Computed values

Q: What does rev-vdW-DF2 give for H2 adsorbed on Ru(10-15) precovered with 8.9 O per nm² (1.35 nm² cell) (remark: the search may have missed a lower arrangement of the layer)?
A: The nearest-neighbour H_ads–Ru_surf distance is 1.88 angstrom and the H–H bond length in the adsorbate is 0.82 angstrom.